Simulation summary

formula; symmetry; method; remark; magnetization M [μB/atom]
HfTaSi; Ima2, #46; DFT-r2SCAN; -; 0.00
YInSe3; R3m; r²SCAN+rVV10; -; 0.00
HfZrAl5Si; Imm2; DFT-r2SCAN; -; 0.00
MgMn5O7F; R3m; r²SCAN+U; -; 0.00
Cs4Zn5BeTe8; I222; DFT-r2SCAN; -; 0.00
Mo3Al2Ge4; C222; DFT-r2SCAN; -; 0.00
Au4SiSe4; Pban, #50; r²SCAN+rVV10; -; 0.00
Cu2Ta4O11; P1, #1; r²SCAN+U; -; 0.00
La3BeTiS7; P63, #173; DFT-r2SCAN; the magnetic order is undecided; 0.00
BaLa2GeSe2; P-3m1, #164; DFT-HSE06; -; 0.00
LiCu2PSe4; I-4, #82; DFT-r2SCAN; -; 0.00
Sr3Sc2Si3O12; Ia-3d; DFT-r2SCAN; -; 0.00
GaSeCl; Pnnm, #58; DFT-r2SCAN; -; 0.00
WTe2I; Pmmn; r²SCAN+rVV10; -; 0.00
CsZnBiSb; I4/mmm, #139; r²SCAN+rVV10; -; 0.00
AgInSeS; I212121, #24; DFT-HSE06; -; 0.00